First-principles data

Calculations on Cs₄H₃Br (space group Pmmm) with PET-MAD-S 1.6 (machine-learned potential) yield a formation energy of -0.7 eV atom⁻¹.
Calculations on PdAuAgIn (space group I4̄m2) ((100) plane strained biaxially by -3.6%) with hybrid DFT (HSE06) yield a V/N of 17 Å3/atom.
Calculations on TaNbW₆ (space group Cmmm) with DFT (PBEsol) yield a Debye temperature Θ_D from the average sound velocity of 357.9 K.
Calculations on Ir₂GaAl (space group P4/mmm) with DFT-LDA yield a compression modulus of 263 GPa.
With PBEsol+DMFT, we obtain for Nb₂ZnCl₆ (space group C2/m) a theoretical electronic band gap of 0.0 eV.
Calculations on NbVN2 (space group Imm2) (+2.4% uniaxial strain along [001]) with hybrid DFT (HSE06) yield an electronic DOS in a window of about ±0.2 eV centered on the Fermi energy of 0.038 states/eV per atom.
Calculations on Heusler FeCo2Ge (space group Fm-3m) (+2.4% uniaxial strain along [110], other dimensions held) with hybrid DFT (HSE06) (remark: without LO-TO splitting) yield a highest phonon wavenumber at q = 0 (without LO–TO splitting) of 247 1/cm.
Calculations on Sr5Mg (space group P4/mmm) with PET-OMat-S (machine-learned potential) yield a compression modulus of 13 GPa.
Calculations on NbCrMo (space group Imma) with r2SCAN+rVV10 yield a theoretical electronic band gap of 0.0 eV.
Calculations on CaPdNiP2 (space group I-4m2) with rSCAN yield an electronic DOS in a window of about ±0.2 eV centered on the Fermi energy of 0.415 states/eV per atom.
With HSE06+D3, we obtain for BiTeF (space group P3m1) a cell parameter a of 4.166 angstrom, a length of lattice vector c of 5.089 angstrom, a crystallographic density D_x of 7.719 g/cm^3, an average nearest-neighbor distance of 2.681 angstrom, a minimum distance from F to its nearest neighbors of 2.529 angstrom and a d_max from F to its first coordination shell of 2.529 angstrom.
Calculations on Li₂AgSn (space group F4̄3m) with DFT (PBEsol) (remark: without LO-TO splitting) yield a highest phonon wavenumber at q = 0 (without LO–TO splitting) of 341 1/cm.
With DFT (r2SCAN), we obtain for SrLaZnNbO6 (space group P1) (remark: doubtful) a compression modulus of 155 GPa.
Calculations on CsGaTe₂ (space group P1̄) with DFT (PBEsol) (remark: without LO-TO splitting) yield a highest phonon wavenumber at q = 0 (without LO–TO splitting) of 229 1/cm.
Calculations on Tl₂MnSnSe₄ (space group I4̄2m) (using the Tl₂MnSnTe₄ cell parameters) with PBEsol+DMFT yield a theoretical electronic band gap of 1.2 eV.
With optB88-vdW, we obtain for MgHg₃Te₄ (space group R3m) (remark: doubtful: the cell isn't fully relaxed) a V/N of 37 Å3/atom.
With DFT-LDA, we obtain for La3AuGa2 (space group P4/mmm) (-2.25% biaxial strain in the (001) plane) a V/N of 25 Å3/atom.
With rVV10, we obtain for Hf2SnSTe5 (space group Cm) a formation energy of -0.6 eV atom⁻¹.
With DFT (PBEsol), we obtain for TaRuNiCu (space group Pmmm) an electronic DOS in a window of about ±0.2 eV centered on the Fermi energy of 0.237 states/eV per atom, a mean Fermi speed of 3.674 10⁵ m/s, a Hill-averaged shear modulus G_H of 111.4 GPa, a Hill-averaged Young's modulus of 290.3 GPa, a Poisson's ratio (Hill) of 0.303 and a polycrystalline longitudinal elastic wave velocity v_l of 5.530 km/s.
With r2SCAN+D4, we obtain for Sr2AuO2Br (space group R-3m) an average high-frequency dielectric constant of 3.661, an orientationally averaged refractive index in the long-wavelength limit of 1.913 and a refractive index difference n_e − n_o of 0.003.
With PET-MAD-S 1.6 (machine-learned potential), we obtain for RbAgPo (space group P4/nmm) a compression modulus of 21 GPa.
With DFT-LDA, we obtain for ZrSe (space group P4/nmm) (on the lattice of ZrS) (remark: doubtful) a mean Fermi speed of 4.661 10⁵ m/s.